DFT results

| Formula | Symmetry | Case | Method | Remark | Result |
|---|---|---|---|---|---|
| MFM capacitor at 0 V (ferroelectric: Pca21 Hf<sub>0.5</sub>Zr<sub>0.5</sub>O<sub>2</sub> (001), both electrodes: Si-terminated CoSi<sub>2</sub> (001)) | - | 8 cation planes thick, ordered alloy, fluorite-type CoSi2 strained to fit the film, abrupt single-domain model, polarization counted from cubic fluorite, with 1/2 O added for each outermost cation at its top interface, polarized away from the top interface | TASK on r²SCAN+rVV10 geometries | the same calculation in HSE06 missed its lab check; the electrode is strained by up to 5.1% | electron barrier (interface that the polarization points away from) 3.03 eV; electron barrier (interface that the polarization points toward) 2.06 eV; hole barrier (interface that the polarization points away from) 2.29 eV; hole barrier (interface that the polarization points toward) 3.25 eV |
| amorphous In-Ga mixed oxide with a molar In-to-Ga ratio of 1:2 | - | O atom (bonded to 2 In and 1 Ga; 3.45 Å from the defect) at an O vacancy with one H 2.3 Å away (charge -1; as H on metal; the missing O was bonded to 1 In and 3 Ga; the metals nearest to the vacant site are Ga at 1.6 Å, Ga at 1.7 Å, Ga at 2.3 Å, In at 2.7 Å and Ga at 3.3 Å) | r2SCAN meta-GGA | not checked against measurements; a learned potential made the glass; metals trap two of the electrons, and in HSE06 such forms are almost never as stable as charge +1; without the cell's charged background, about 0.2 eV higher per unit of positive charge; with the core hole its sign may differ | initial-state O 1s binding-energy shift (relative to its element's mean in the defect-free film) -0.52 eV; initial-state O 1s binding-energy shift (relative to the same atom without the defect) -0.32 eV |
| monoclinic ZrO2 | P21/c | Cl on O's site next to Ge on Zr's site, charge 0, spin 1/2, on the O site with 3 Zr at a mean 2.09 Å, about C1 symmetry, nucleus: O with 1 Ge at 1.86 Å and 3 Zr at 2.15 to 2.29 Å, 1.86 Å from the atom with the most spin | r²SCAN on HSE06 geometries | this charge is never the stable one; in a test radical the isotropic part was over 25% off the all-electron value | isotropic ¹⁷O hyperfine coupling a -46.2 MHz; axial ¹⁷O hyperfine coupling b (A∥ = a + 2b) -8.72 MHz |
| the reaction Ru(cymene)(chd)* → Ru(cyclo[C(CH(CH2)(CH3))CHCHC(CH3)CHCH])(chd)* + H* on Ru(10-15) precovered with 11.8 H per nm² | - | 1.69 nm² cell, chd: 1,3-cyclohexadiene, cymene: p-cymene | rev-vdW-DF2 | this method missed its lab check on clean surfaces' barriers; an adsorbate's ring lies on the surface, and has nearly left its metal; an adsorbed state may be short-lived; it may split as it lands; the barrier may be far too high, as the path may not begin at the reactant's lowest pose | activation barrier from the adsorbed reactant 1.13 eV |
| substitution of C<sub>3</sub>H<sub>5</sub>O<sub>3</sub>⁻ for H<sub>2</sub>O in aqueous [Ce(H<sub>2</sub>O)<sub>8</sub>]³⁺ to form [Ce(C<sub>3</sub>H<sub>5</sub>O<sub>3</sub>)(H<sub>2</sub>O)<sub>7</sub>]²⁺ | - | ligand, in any protonation state: L-lactate | PBE0-D3(BJ)/SMD//B3LYP-D4 with 12 explicit outer waters | the same calculation in ωB97M-V/SMD missed its lab check; the method's mean absolute error on like measurements is 3.3 log units | log10 of the binding constant at 25 °C 2.2 |
| Co(acac)2 adsorbed on Al/Co-terminated CoAl(110) precovered with 5.0 CH3 per nm² | - | 1.6 nm² cell, acac: acetylacetonate | optB88-vdW//rev-vdW-DF2 | the same calculation in rev-vdW-DF2 missed its lab check on clean surfaces; the program warned about an electronic state; it binds differently on the clean surface | change in adsorption energy from the clean surface (positive if weaker) 1.71 eV |
| bare Cu(110) | - | recoil ejection of Cu from the surface, kick 50° from the outward normal at a random open azimuth to the Cu atom, which has 7 Cu-Cu bonds to the surface and is outermost, 0.72 nm² cell at 0 K, one trajectory after a recoil of 10.89 eV | r²SCAN molecular dynamics | may be off, as the trajectory didn't conserve energy well | greatest force pulling the Cu back 1.71 eV/Å; rise of the Cu at the greatest force 2.66 Å; angle of its flight from the normal (as the Cu comes clear) 77 degrees; kinetic energy of its lateral motion (as the Cu comes clear) 6.20 eV; kinetic energy of the slab (as the Cu comes clear) 0.20 eV; largest displacement in the slab (as the Cu comes clear) 0.26 Å |
| scandium trialuminide (Al<sub>3</sub>Sc) | #221 | randomly distributed W_Al substitutional defects, concentration 8% on the aluminum sublattice, 5.8 per 100 sites overall, frozen ions, orientationally averaged | LDA + Kubo-Greenwood on PBEsol geometries | - | residual resistivity 125 μΩ cm; residual resistivity per defect concentration 22 μΩ cm per % of sites |
| bulk CuCl | F-43m | etch reaction CuCl(s) + HI(g) → CuI(g) + HCl(g) | ωB97M-V//r²SCAN+rVV10 | only r2SCAN+rVV10 has a lab check's verdict | overall reaction energy per atom removed 1.89 eV |
| PdAl | P213 | O at a vacancy of Pd near Pd on Al's site | r2SCAN meta-GGA | not checked against measurements | formation energy relative to that of interstitial O next to a vacancy of Al -0.42 eV |
| gaseous Pd(NH2)(hfac)⁻ | - | doublet, anion of: amido(hexafluoroacetylacetonato)palladium | ωB97X-D3(BJ) | - | zero-point energy 2.464 eV |
| amorphous multicomponent oxide with In, Ga and Zn cations in a mole ratio of 4:2:3 | - | O atom (neighbours Ga at 1.91 Å (which has 4 O), Zn at 2.00 Å (3 O), In at 2.13 Å (5 O); 2.35 Å from the defect) at an O vacancy with one H 3.7 Å away (charge -1; as H on metal; the missing O was bonded to 1 In, 1 Ga and 2 Zn; the metals nearest to the vacant site are Zn at 1.6 Å, In at 2.0 Å, In at 2.2 Å, Zn at 2.3 Å and Ga at 3.0 Å) | LAK ΔSCF on r²SCAN geometries | not checked against measurements; a learned potential made the glass; it may ionize in a larger cell; metals trap two of the electrons, and in HSE06 such forms are almost never as stable as charge +1; without the cell's charged background, about 0.2 eV higher per unit of positive charge | core-level O 1s binding-energy shift (relative to its element's mean in the defect-free film) -0.39 eV |
| wurtzite AlN | P63mc | Ge on Al's site next to Hf on Al's site, charge +1, spin 1/2, about C1 symmetry, nucleus: Hf with 4 N at 2.02 to 2.08 Å, part of the defect, 2.89 Å from the atom with the most spin | PBEsol on HSE06 geometries | this charge is never the stable one; the isotropic part lacks core polarization | isotropic ¹⁷⁷Hf hyperfine coupling a 53.9 MHz; axial ¹⁷⁷Hf hyperfine coupling b (A∥ = a + 2b) 16.7 MHz |
| amorphous Ga-Zn mixed oxide with a molar Ga-to-Zn ratio of 5:1 | - | O atom (bonded to 3 Ga; 3.08 Å from the defect) at interstitial H (charge +1; as a hydroxyl; nearest metals Ga at 2.5 Å, Ga at 2.5 Å, Ga at 2.8 Å, Zn at 3.1 Å and Zn at 3.3 Å) | r2SCAN meta-GGA | not checked against measurements; a learned potential made the glass; without the cell's charged background, about 0.2 eV higher per unit of positive charge; with the core hole its sign may differ | initial-state O 1s binding-energy shift (relative to its element's mean in the defect-free film) 0.42 eV; initial-state O 1s binding-energy shift (relative to the same atom without the defect) 0.18 eV |
| the reaction Si3H8* → SiH3SiHSiH3* + H* on Si-terminated C54-TiSi2(111) precovered with 8.8 Br per nm² | - | 1.36 nm² cell | optB88-vdW//rev-vdW-DF2 | the same calculation in rev-vdW-DF2 missed its lab check on clean surfaces' barriers; the surface itself rearranges; the layer rearranges into a lower form than its reference; it may split as it lands; the layer has a lower arrangement that the search missed; counts from the reactant's rearranged layer; the top may be too high, as its layer is in a higher form than the reactant's; the search may have missed a lower arrangement of the layer; may include a further rebuilding of the surface; the layer is metastable | activation barrier from the adsorbed reactant 2.13 eV |
| the aqueous equilibrium [V(H2O)6]³⁺ + C6H5O7³⁻ ⇌ [V(C6H5O7)(H2O)3] + 3 H2O | - | ligand, in any protonation state: citrate | ωB97M-V/C-PCM//B3LYP-D4 with no outer waters | the same calculation in ωB97M-V/SMD missed its lab check | log10 of the binding constant at 25 °C 57.8 |